First-principles data

Compound, Symmetry, Case, Method, Computed VBM–CBM gap [eV], experiment
hexagonal Ni6HfGe6, "P6/mmm, No. 191", "(0001) biaxial strain, ε = -1.5%", GAM, 0.00, -
monoclinic InAuNi4, "C2/m, No. 12", at 2.5 GPa, vdW-DF-C09, 0.00, -
hexagonal MoO3, "P63, No. 173", -, DFT-LDA, 2.29, MoO3 (Pnma): band gap = 2.9 eV (crystalline)
In4AlN3P2, Cm, -, HSE, 0.00, -
trigonal ZnCdO2, "P3m1, No. 156", "+1% uniaxial deformation along [1-100], cell otherwise fixed", HSE, 1.30, -
Pd4AuCuSn4, Pm, +2.4% uniaxial strain along [010], r2SCAN+SOC, 0.00, -
orthorhombic Ni3B2, "Immm, No. 71", -, HSE, 0.00, -
tetragonal AuIr2Zr, "P4/mmm, No. 123", +2% [001] uniaxial strain, revTPSS, 0.00, -
monoclinic C6H6F8O6, "C2/c, No. 15", at 4 GPa, r2SCAN+D3(BJ), 5.17, -
monoclinic C30H18, "P21/c, No. 14", at 6 GPa, HSE06+D3, 2.76, -
rhombohedral GdKSSe, "R3m, No. 160", constrained to the KLaSSe lattice, r²SCAN, 2.45, -
tetragonal CoAg2Sr2O2Se2, "I4/mmm, No. 139", -, DFT-LDA, 0.00, -
trigonal Zn2KCsAs2, "P-3m1, No. 164", -, B1WC, 1.29, -
trigonal ZrHf2S4Te2, "P3m1, No. 156", -, HSEsol, 0.00, -
ZnBr3, C2, -, HSE, 3.50, -
monoclinic C6H3Cl2NO2, "P21/m, No. 11", at 4 GPa, evGW0@r2SCAN, 4.66, -